Computed values

At the DFT-r2SCAN level, gallium [No. 2] shows a DOS within ~0.4 eV of EF of 0.343 states/eV per atom.

At the PET-OMat-S (machine-learned potential) level, MgY₄Se₇ [No. 8] shows an E_f of -1.77 eV per atom.

According to DFT-PBEsol, Rh2In3Sn [Fmm2] has a volume per atom of 19.4 Å³ per atom.

According to DFT-r2SCAN, WCuAl [Fmmm] has a volume per atom of 14.2 Å³ per atom.

At the DFT-r2SCAN level, AlGa₃GeAs₂Se [No. 8] (remark: doubtful) shows an average electron effective mass of 0.08 m₀.

According to DFT-r2SCAN, La₅YO₉ [No. 157] has an average electron effective mass of 1.28 m₀.

According to r2SCAN-L, SrNiCuSi [No. 160] has a volume per atom of 19.0 Å³ per atom.

At the r2SCAN+SOC level, Ru₃Rh [No. 194] shows a DOS within ~0.2 eV of EF of 0.854 states/eV per atom.

According to DFT-HSE06, CsRb₂KH₄ [No. 123] ((001) in-plane biaxial strain of -4.5%, no out-of-plane cell relaxation) has a frequency of the lowest Γ-point optical mode (negative values denote imaginary frequencies) of 37.99 cm-1.

At the DFT-HSE06 level, Pb₃Sn₃Se₄S₂ [No. 1] shows a calculated VBM–CBM gap of 0.73 eV.

At the DFT-HSE06 level, lead aluminate [No. 182] shows a calculated Eg^dir of 4.562 eV.

At the DFT-HSE06 level, Mg₂SSe [No. 115] (ε_biax = +1% in the (100) plane) shows a calculated Eg^dir of 3.734 eV.